Calculated properties

An ordered monolayer of the phosphonic acid C12H11O3P (R-PO(OH)2 → RPO3H* + ½ H2, R = biphenyl-4-yl) on bare Cu(100) was studied in r2SCAN+rVV10 on rev-vdW-DF2 geometries (remark: not checked against measurements; a small difference, which magnifies errors), where its reaction energy ΔEr per molecule inserted into the monolayer (from 3.94 to 4.51 molecules/nm², negative if downhill) equals -2.1 eV.